* ordered Sn0.5Ge0.5N (space group No. 122), constrained to the ZnGeN2 lattice: PBEsol (remark: without LO-TO splitting) highest-frequency Γ mode without LO–TO splitting 949 cm⁻¹